According to r2SCAN+rVV10, N2H4 on a (2×1)-O overlayer at threefold hollows on Mo(110), θ_O = 1/2 ML (molecularly adsorbed at 0.89 per nm²) has an adsorbate net charge from Bader analysis of 0.18 e and a work function shift upon adsorption of -1.31 eV.